Simulation summary

[PET-OMat-S (machine-learned potential)] GaAl₃SbAs₃ [P3m1]: second-order elastic constant C44 = 28.59 GPa, Poisson's ratio from the Hill-averaged bulk and shear moduli = 0.260, Vickers hardness (empirical model) = 5.013 GPa, longitudinal wave velocity of the polycrystalline aggregate = 5.002 km s⁻¹, polycrystalline transverse sound velocity = 2.849 km s⁻¹, Debye temperature ΘD from the average sound velocity = 321.4 K
[MACE-MPA-0 (machine-learned potential)] TiCoIrAl [P4₂22], using the TiCoNiAl cell parameters: second-order elastic constant C44 = 134.7 GPa, Poisson's ratio from the Hill-averaged bulk and shear moduli = 0.364, longitudinal wave velocity of the polycrystalline aggregate = 6.168 km s⁻¹, polycrystalline transverse sound velocity = 2.850 km s⁻¹, Debye temperature ΘD from the average sound velocity = 410.2 K
[EAM (force field)] Ti₅W [P6/mmm]: second-order elastic constant C44 = 24.24 GPa, Poisson's ratio from the Hill-averaged bulk and shear moduli = 0.347, longitudinal wave velocity of the polycrystalline aggregate = 5.434 km s⁻¹, polycrystalline transverse sound velocity = 2.630 km s⁻¹, Debye temperature ΘD from the average sound velocity = 336.8 K
[PET-OMat-S (machine-learned potential)] FePbTeO₆ [P312] (remark: doubtful: it relaxed to a cell whose proportions differ from the given one's by over 8%): second-order elastic constant C44 = 46.63 GPa, Poisson's ratio from the Hill-averaged bulk and shear moduli = 0.270, longitudinal wave velocity of the polycrystalline aggregate = 4.840 km s⁻¹, polycrystalline transverse sound velocity = 2.715 km s⁻¹, Debye temperature ΘD from the average sound velocity = 377.2 K
[GFN1-xTB (tight binding)] Pb₃ZnTe₄ [R-3m]: second-order elastic constant C44 = 36.00 GPa, Poisson's ratio from the Hill-averaged bulk and shear moduli = 0.364, longitudinal wave velocity of the polycrystalline aggregate = 3.563 km s⁻¹, polycrystalline transverse sound velocity = 1.649 km s⁻¹, Debye temperature ΘD from the average sound velocity = 180.6 K
[SevenNet-0 (machine-learned potential)] Mn₅Al₂ [R-3m]: second-order elastic constant C44 = 47.48 GPa, Poisson's ratio from the Hill-averaged bulk and shear moduli = 0.307, longitudinal wave velocity of the polycrystalline aggregate = 5.426 km s⁻¹, polycrystalline transverse sound velocity = 2.862 km s⁻¹, Debye temperature ΘD from the average sound velocity = 417.6 K
[MACE-MPA-0 (machine-learned potential)] GdPdSn [P-62m]: second-order elastic constant C44 = 48.55 GPa, Poisson's ratio from the Hill-averaged bulk and shear moduli = 0.331, longitudinal wave velocity of the polycrystalline aggregate = 3.898 km s⁻¹, polycrystalline transverse sound velocity = 1.957 km s⁻¹, Debye temperature ΘD from the average sound velocity = 230.6 K
[MACE-MPA-0 (machine-learned potential)] In₆GaSb₇ [R3]: second-order elastic constant C44 = 16.12 GPa, Poisson's ratio from the Hill-averaged bulk and shear moduli = 0.307, Vickers hardness (empirical model) = 2.814 GPa, longitudinal wave velocity of the polycrystalline aggregate = 3.506 km s⁻¹, polycrystalline transverse sound velocity = 1.851 km s⁻¹, Debye temperature ΘD from the average sound velocity = 188.1 K
[PET-MAD-S 1.6 (machine-learned potential)] HgMg₃S₃Te [R3m]: second-order elastic constant C44 = 16.77 GPa, Poisson's ratio from the Hill-averaged bulk and shear moduli = 0.340, longitudinal wave velocity of the polycrystalline aggregate = 4.346 km s⁻¹, polycrystalline transverse sound velocity = 2.141 km s⁻¹, Debye temperature ΘD from the average sound velocity = 242.4 K
[PET-OMat-S (machine-learned potential)] Ir₃Ni₂ [R-3m]: second-order elastic constant C44 = 129.5 GPa, Poisson's ratio from the Hill-averaged bulk and shear moduli = 0.273, longitudinal wave velocity of the polycrystalline aggregate = 5.181 km s⁻¹, polycrystalline transverse sound velocity = 2.897 km s⁻¹, Debye temperature ΘD from the average sound velocity = 405.9 K
[PET-OMat-S (machine-learned potential)] CsAg₂TlSe₂ [P-3m1]: second-order elastic constant C44 = 11.51 GPa, Poisson's ratio from the Hill-averaged bulk and shear moduli = 0.300, longitudinal wave velocity of the polycrystalline aggregate = 2.701 km s⁻¹, polycrystalline transverse sound velocity = 1.445 km s⁻¹, Debye temperature ΘD from the average sound velocity = 154.2 K
[PET-OMat-S (machine-learned potential)] CaHfN₂ [P4/nmm]: second-order elastic constant C44 = 33.48 GPa, Poisson's ratio from the Hill-averaged bulk and shear moduli = 0.381
[PET-MAD-S 1.6 (machine-learned potential)] RbIF₆ [R-3m]: second-order elastic constant C44 = 3.11 GPa, Poisson's ratio from the Hill-averaged bulk and shear moduli = 0.334, longitudinal wave velocity of the polycrystalline aggregate = 2.369 km s⁻¹, polycrystalline transverse sound velocity = 1.184 km s⁻¹, Debye temperature ΘD from the average sound velocity = 149.7 K
[PET-MAD-S 1.6 (machine-learned potential)] Mg₂Hg₂SSe₃ [P3m1]: second-order elastic constant C44 = 14.42 GPa, Poisson's ratio from the Hill-averaged bulk and shear moduli = 0.348, longitudinal wave velocity of the polycrystalline aggregate = 3.573 km s⁻¹, polycrystalline transverse sound velocity = 1.724 km s⁻¹, Debye temperature ΘD from the average sound velocity = 192.0 K
[MACE-MPA-0+D3(BJ) (machine-learned potential)] PbZn7O8 [P3m1]: second-order elastic constant C44 = 19.87 GPa, Poisson's ratio from the Hill-averaged bulk and shear moduli = 0.400, longitudinal wave velocity of the polycrystalline aggregate = 4.753 km s⁻¹, polycrystalline transverse sound velocity = 1.943 km s⁻¹, Debye temperature ΘD from the average sound velocity = 278.1 K
[PET-OMat-S (machine-learned potential)] TaNb2CN2 [P3m1]: second-order elastic constant C44 = 167.6 GPa, Poisson's ratio from the Hill-averaged bulk and shear moduli = 0.242, longitudinal wave velocity of the polycrystalline aggregate = 7.472 km s⁻¹, polycrystalline transverse sound velocity = 4.360 km s⁻¹, Debye temperature ΘD from the average sound velocity = 642.4 K
[MACE-MPA-0 (machine-learned potential)] MnNiP [P4/nmm]: second-order elastic constant C44 = 66.99 GPa, Poisson's ratio from the Hill-averaged bulk and shear moduli = 0.277, longitudinal wave velocity of the polycrystalline aggregate = 5.720 km s⁻¹, polycrystalline transverse sound velocity = 3.175 km s⁻¹, Debye temperature ΘD from the average sound velocity = 466.4 K
[PET-OMat-S (machine-learned potential)] Hf₂Co₂Au [P4/mbm]: second-order elastic constant C44 = 68.58 GPa, Poisson's ratio from the Hill-averaged bulk and shear moduli = 0.352, longitudinal wave velocity of the polycrystalline aggregate = 4.034 km s⁻¹, polycrystalline transverse sound velocity = 1.927 km s⁻¹, Debye temperature ΘD from the average sound velocity = 256.5 K
[CHGNet 0.3.0 (machine-learned potential)] AlB2-type manganese diboride (remark: not the ground state): second-order elastic constant C44 = 7.11 GPa, Poisson's ratio from the Hill-averaged bulk and shear moduli = 0.458, longitudinal wave velocity of the polycrystalline aggregate = 8.001 km s⁻¹, polycrystalline transverse sound velocity = 2.234 km s⁻¹, Debye temperature ΘD from the average sound velocity = 387.4 K; vs experiment: Debye temperature = 630 K (calorimetric, low temperature, acoustic modes only convention, low-temperature heat capacity)
[GGA-PBEsol] CoAg₂Cu₂ [I4/mmm]: second-order elastic constant C44 = 73.76 GPa, Poisson's ratio from the Hill-averaged bulk and shear moduli = 0.363, longitudinal wave velocity of the polycrystalline aggregate = 4.585 km s⁻¹, polycrystalline transverse sound velocity = 2.124 km s⁻¹, Debye temperature ΘD from the average sound velocity = 300.6 K
[PET-OMat-S (machine-learned potential)] W₂MoSi₂ [P4/mbm]: second-order elastic constant C44 = 138.3 GPa, Poisson's ratio from the Hill-averaged bulk and shear moduli = 0.342, longitudinal wave velocity of the polycrystalline aggregate = 5.286 km s⁻¹, polycrystalline transverse sound velocity = 2.589 km s⁻¹, Debye temperature ΘD from the average sound velocity = 354.5 K
[MACE-MPA-0 (machine-learned potential)] Ir₃Si₂ [P-3m1]: second-order elastic constant C44 = 124.8 GPa, Poisson's ratio from the Hill-averaged bulk and shear moduli = 0.330, longitudinal wave velocity of the polycrystalline aggregate = 5.172 km s⁻¹, polycrystalline transverse sound velocity = 2.608 km s⁻¹, Debye temperature ΘD from the average sound velocity = 357.6 K
[HSE] L12 HfIr₃, under 2 GPa pressure: second-order elastic constant C44 = 246.8 GPa, Poisson's ratio from the Hill-averaged bulk and shear moduli = 0.243, longitudinal wave velocity of the polycrystalline aggregate = 5.284 km s⁻¹, polycrystalline transverse sound velocity = 3.078 km s⁻¹, Debye temperature ΘD from the average sound velocity = 411.4 K
[SevenNet-l3i5 (machine-learned potential)] TiV₂CrC₄ [R3m]: second-order elastic constant C44 = 129.3 GPa, Poisson's ratio from the Hill-averaged bulk and shear moduli = 0.337, longitudinal wave velocity of the polycrystalline aggregate = 9.416 km s⁻¹, polycrystalline transverse sound velocity = 4.667 km s⁻¹, Debye temperature ΘD from the average sound velocity = 746.5 K